Q: What does transition-state theory on r2SCAN+rVV10 give for the reaction Si-H* + InMe3 → Si-InMe2* + CH4 (ligand exchange on a hydrogen-ended surface) on Si(100)-(2×1), with one H on each dimer atom (1.18 nm² cell) (remark: not checked against measurements)?
A: The log10 of the rate constant of crossing the barrier in s⁻¹ (from the adsorbed state, 300 °C) is 3.4 and the log10 of the rate constant of crossing the barrier in s⁻¹ (from the adsorbed state, 400 °C) is 4.8.